Within r²SCAN-L, TlH2N (P21/m, no. 11) is found to have a hole mass (harmonic mean over directions) of 0.869 m_e. Cs2HfBr5I (I4mm, no. 107) (-1% (110) biaxial strain) was studied in LAK, where its hole mass (harmonic mean over directions) equals 1.029 m_e. C3H9Br2IO (C2/c, no. 15) was studied in PBEsol (remark: doubtful), where its hole mass (harmonic mean over directions) equals 2.394 m_e. Within PBEsol, Sc3BiTe5Se (P21/m, no. 11) is found to have a hole mass (harmonic mean over directions) of 0.572 m_e.